DFT results

With r2SCAN, we obtain for PtCrSnO6 (P42nm) (at 300 K) a phonon frequency below which 50% of the heat is carried of 78 cm⁻¹ and a phonon frequency below which 90% of the heat is carried of 159 cm⁻¹.
With r2SCAN, we obtain for trigonal CaMg5As4 (P-3m1, #164) (at a temperature of 600 K) a phonon frequency below which 50% of the heat is carried of 67 cm⁻¹ and a phonon frequency below which 90% of the heat is carried of 174 cm⁻¹.
Calculations on orthorhombic Ag2GaSbS4 (Pmn21, #31) (at a temperature of 300 K) with r2SCAN yield a phonon frequency below which 50% of the heat is carried of 24 cm⁻¹ and a phonon frequency below which 90% of the heat is carried of 83 cm⁻¹.
Calculations on orthorhombic Ru5Si3 (Pbam, #55) (at a temperature of 600 K) with r2SCAN yield a phonon frequency below which 50% of the heat is carried of 68 cm⁻¹ and a phonon frequency below which 90% of the heat is carried of 181 cm⁻¹.
With r2SCAN, we obtain for orthorhombic YMoN3 (Cmcm, #63) (at a temperature of 600 K) a phonon frequency below which 50% of the heat is carried of 87 cm⁻¹ and a phonon frequency below which 90% of the heat is carried of 337 cm⁻¹.
With r2SCAN, we obtain for tetragonal AgCuGa2Se4 (I-4, #82) (at a temperature of 300 K) a phonon frequency below which 50% of the heat is carried of 24 cm⁻¹ and a phonon frequency below which 90% of the heat is carried of 82 cm⁻¹.
Calculations on monoclinic TlSmW2O8 (C2/c, #15) (at a temperature of 600 K) with r2SCAN yield a phonon frequency below which 50% of the heat is carried of 77 cm⁻¹ and a phonon frequency below which 90% of the heat is carried of 628 cm⁻¹.
Calculations on monoclinic SrIrCl6 (C2/c, #15) (at a temperature of 300 K) with r2SCAN+rVV10 yield a phonon frequency below which 50% of the heat is carried of 28 cm⁻¹ and a phonon frequency below which 90% of the heat is carried of 58 cm⁻¹.